Computed values

KTlMnO2 (Ama2) was studied in DFT (r2SCAN), where its largest spin moment on one atom equals 4.280 μB.
CdI2-type CoBr2 was studied in DFT (LDA), where its largest spin moment on one atom equals 2.390 μB. Experimentally, it has an ordered moment of 2.8 μB (hexagonal, for Co, neutron diffraction).
HfMoZrWO8 (P2) was studied in hybrid DFT (HSE06), where its largest spin moment on one atom equals 2.486 μB.
Cd4Mn2Se3Te3 (Pm) (under biaxial strain of -2.4% in the (001) plane) was studied in hybrid DFT (HSE06), where its largest spin moment on one atom equals 4.498 μB.